Q: What does r²SCAN give for VScB4 [#71] (using the ScTaB4 cell parameters)?
A: The dimensionless electron–phonon coupling λel-ph is 0.161 and the electron mean free path at 300 K is 14.48 nm.

Task: estimate the r²SCAN result for Cu4RuHf [#216].
Answer: dimensionless electron–phonon coupling λel-ph 0.389 and electron mean free path at 300 K 2.769 nm

Q: What does GGA-PBEsol give for SnGaLa2 [#38] (using the Sr2GaSn cell parameters)?
A: The dimensionless electron–phonon coupling λel-ph is 0.454 and the electron mean free path at 300 K is 2.171 nm.

Task: estimate the GGA-PBEsol result for ZnNb2Ti3 [#65] (remark: doubtful).
Answer: dimensionless electron–phonon coupling λel-ph 1.235 and electron mean free path at 300 K 1.321 nm

Task: estimate the r²SCAN result for WTiB [#63].
Answer: dimensionless electron–phonon coupling λel-ph 0.287 and electron mean free path at 300 K 9.787 nm

Task: estimate the GGA-PBEsol result for WAl2 [Cmcm].
Answer: dimensionless electron–phonon coupling λel-ph 0.169 and electron mean free path at 300 K 10.86 nm

Task: estimate the r²SCAN result for InZnScY [#216] (remark: doubtful).
Answer: dimensionless electron–phonon coupling λel-ph 0.256

Task: estimate the r²SCAN result for ZrTa2AsP2 [#38].
Answer: dimensionless electron–phonon coupling λel-ph 0.480 and electron mean free path at 300 K 3.088 nm

Task: estimate the r²SCAN result for AgY2Ge [#38] (using the Y2AgSi cell parameters).
Answer: dimensionless electron–phonon coupling λel-ph 0.204 and electron mean free path at 300 K 7.266 nm

Q: What does r²SCAN give for IrRhMo2 [#47]?
A: The dimensionless electron–phonon coupling λel-ph is 0.383 and the electron mean free path at 300 K is 12.19 nm.

Q: What does GGA-PBEsol give for Mo2TiSi6 [#21]?
A: The dimensionless electron–phonon coupling λel-ph is 0.356 and the electron mean free path at 300 K is 5.434 nm.

Task: estimate the GGA-PBEsol result for Pt3La [#221].
Answer: dimensionless electron–phonon coupling λel-ph 0.227 and electron mean free path at 300 K 13.71 nm

Q: What does r²SCAN give for CaYRh2 [Fm-3m] (on the lattice of CaYPt2)?
A: The dimensionless electron–phonon coupling λel-ph is 0.107 and the electron mean free path at 300 K is 34.48 nm.

Q: What does r²SCAN give for ordered Ta0.5Nb0.5Mo [#216]?
A: The dimensionless electron–phonon coupling λel-ph is 0.329 and the electron mean free path at 300 K is 11.89 nm.

Q: What does r²SCAN give for MoTa3GeP3 [#38]?
A: The dimensionless electron–phonon coupling λel-ph is 0.183 and the electron mean free path at 300 K is 10.21 nm.

Task: estimate the r²SCAN result for FeB-type TiSi [Pnma].
Answer: dimensionless electron–phonon coupling λel-ph 0.120 and electron mean free path at 300 K 15.68 nm

Task: estimate the GGA-PBEsol result for Zn2NiRh [#225].
Answer: dimensionless electron–phonon coupling λel-ph 0.077 and electron mean free path at 300 K 35.45 nm

Task: estimate the GGA-PBEsol result for Sc3S4 [#139] (+1.6% equibiaxial strain in (100)).
Answer: dimensionless electron–phonon coupling λel-ph 0.267 and electron mean free path at 300 K 8.997 nm

Q: What does GGA-PBEsol give for AlLa3O [#221] (+3.38% [110]/[001] shear strain)?
A: The dimensionless electron–phonon coupling λel-ph is 0.315 and the electron mean free path at 300 K is 7.948 nm.

Q: What does r²SCAN give for AlZnCa2 [#63]?
A: The dimensionless electron–phonon coupling λel-ph is 0.405 and the electron mean free path at 300 K is 5.929 nm.

Q: What does GGA-PBEsol give for Nb2CSi [Imm2] (remark: doubtful: the cells may differ in a second way, such as a distortion that only some of them made, so their differences needn't come from the stated change)?
A: The dimensionless electron–phonon coupling λel-ph is 0.495 and the electron mean free path at 300 K is 3.136 nm.

Task: estimate the GGA-PBEsol result for Hf2Ge [#140] (uniaxially strained by +3% along [100]).
Answer: dimensionless electron–phonon coupling λel-ph 0.277 and electron mean free path at 300 K 8.746 nm

Q: What does GGA-PBEsol give for IrMoGe [#216] (using the TiIrGe cell parameters)?
A: The dimensionless electron–phonon coupling λel-ph is 0.542 and the electron mean free path at 300 K is 3.690 nm.

Q: What does r²SCAN give for Zr2MoCN [C2] (remark: doubtful)?
A: The dimensionless electron–phonon coupling λel-ph is 0.367 and the electron mean free path at 300 K is 3.963 nm.

Task: estimate the GGA-PBEsol result for TiW3C4 [#38].
Answer: dimensionless electron–phonon coupling λel-ph 0.645 and electron mean free path at 300 K 2.974 nm

Task: estimate the r²SCAN result for MgTaCu4 [F-43m].
Answer: dimensionless electron–phonon coupling λel-ph 0.389 and electron mean free path at 300 K 4.491 nm

Task: estimate the r²SCAN result for ordered TaW0.5Mo0.5P2 [#25].
Answer: dimensionless electron–phonon coupling λel-ph 0.295 and electron mean free path at 300 K 7.377 nm

Q: What does GGA-PBEsol give for Cu5Nb [#216] (remark: doubtful)?
A: The dimensionless electron–phonon coupling λel-ph is 0.261 and the electron mean free path at 300 K is 4.811 nm.

Task: estimate the GGA-PBEsol result for ZrPdGeSi [Pmn21] (remark: doubtful).
Answer: dimensionless electron–phonon coupling λel-ph 0.307 and electron mean free path at 300 K 6.139 nm

Q: What does GGA-PBEsol give for AgSc2Au [Fm-3m] (on the lattice of MgSc2Au) (remark: doubtful)?
A: The dimensionless electron–phonon coupling λel-ph is 0.910 and the electron mean free path at 300 K is 2.267 nm.

Task: estimate the GGA-PBEsol result for AlZn2SrSi [#44] (using the CaZn2AlSi cell parameters).
Answer: dimensionless electron–phonon coupling λel-ph 0.196 and electron mean free path at 300 K 20.65 nm

Task: estimate the r²SCAN result for InLi2Ca [#225] (using the CaAu2In cell parameters).
Answer: dimensionless electron–phonon coupling λel-ph 0.505 and electron mean free path at 300 K 5.562 nm